Simulation summary

compound, space group, theory, result
RbGd2CuSe4, Cmcm, r²SCAN+rVV10, stiffness matrix element C11 101 GPa; stiffness matrix element C12 34.1 GPa; stiffness matrix element C13 24.6 GPa; stiffness matrix element C22 73.0 GPa; stiffness matrix element C23 37.1 GPa; stiffness matrix element C33 89.7 GPa
HgUCl5, Imma, r²SCAN+rVV10, abs(m_spin) on U (SOC) 1.03 Bohr magnetons
LuIn3, Pm-3m, DFT-r2SCAN, electronic DOS at the Fermi energy 0.48 per eV per atom
Na2AgMnF8, Cmmm, r²SCAN + spin-orbit coupling, Ag orbital moment for magnetization along the a axis 0.014 Bohr magnetons; Mn orbital moment for magnetization along the a axis -0.018 Bohr magnetons; Ag orbital moment for magnetization along the c axis 0.107 Bohr magnetons; Mn orbital moment for magnetization along the c axis -0.016 Bohr magnetons